| Formula | Case | Method | Remark | Net s spin on the atom (in its PAW sphere) [electrons] | Net p spin on the atom (in its PAW sphere) [electrons] | Net d spin on the atom (in its PAW sphere) [electrons] |
|---|---|---|---|---|---|---|
| melt-quenched amorphous InGaZnO$_4$ (quench rate 270 K/ps) | Ga atom (neighbours O at 1.84, 1.86, 1.87 and 1.97 Å; nearest metal Zn at 2.90 Å; 1.86 Å from the defect) at an O vacancy (charge +1; the missing O was bonded to 2 In, 1 Ga and 1 Zn; nearest metals Ga at 1.9 Å, Zn at 2.0 Å, In at 2.2 Å, In at 2.3 Å and In at 3.7 Å) | LAK on r²SCAN geometries | a learned potential made the glass; it may ionize in a larger cell; this form is never the stable one in HSE06 | 0.011 | 0.009 | 0.005 |